Simulation summary

Formula	Symmetry	Case	Functional	Remark	Near-Fermi-level density of states (DOS, window half-width ≈ 0.4 eV) [states/eV per atom]
Sc₄RuCu₂Ga	R3̄m	Si substitutional on Ga, site fraction 1/4	r²SCAN+SOC	-	0.563
ordered YSe₀.₇₅S₀.₂₅	Pm3̄m	Bi substitutional on Y (next to 6 Se), site fraction 1/16	LAK	doubtful: the average over energy may be far from the value at the Fermi level itself, and can even change the other way	0.456
TaRu₆Al₅	C2/m	Ni substitutional on Ru (next to 7 Al, 6 Ru and 1 Ta), site fraction 1/18	r²SCAN+rVV10	-	0.552
cubic perovskite BaMoO₃	Pm3̄m	Cd substitutional on Mo, site fraction 1/8	PBEsol	-	0.351